When an Al atom (bonded to 3 N at 1.88 to 1.91 Å; 1.9 Å from the defect's centre; 6.0 Å into the Al0.25Ga0.75N from the interface at the Ga face (0001) of Al0.25Ga0.75N) at an N vacancy (charge 0; spin moment 1 μB; 6.1 Å into the Al0.25Ga0.75N from the interface at the N face (000-1) of Al0.25Ga0.75N) in a stack of Al$_{2}$O$_{3}$ on (0001) Al$_{0.25}$Ga$_{0.75}$N is calculated with PBEsol ΔSCF on HSE06 geometries (remark: atoms' shifts narrowly missed their lab check; one small model of the interface; the glass has partly ordered; the frozen core made Al's shifts 12% off in test molecules), the initial-state contribution to the Al 2p core-level shift relative to the same atom without the defect is 0.70 eV.